H-terminated Ge(100)-(2×1) (one H per dimer atom), Xe atom (no bond to the surface) of reacted XeF2 (split into Xe (with no bond to the surface) and 2 × F (on Ge)), at a coverage of 0.78/nm² by r2SCAN+rVV10 (remark: other products may be lower) → Δz above the uppermost heavy atom of the adsorbate-free surface 3.1 Å
bare Ir(111), C atom (in C8H20N2Si; bonded to N and 3 C; C-N 1.51 Å, C-C 1.52 to 1.53 Å) of reacted SiH2(NHtBu)2 (split into C8H20N2Si (on Ir) and 2 × H (on Ir)), coverage 0.63 per nm² by r2SCAN+rVV10 (remark: other products may be lower) → Δz above the uppermost heavy atom of the adsorbate-free surface 3.4 Å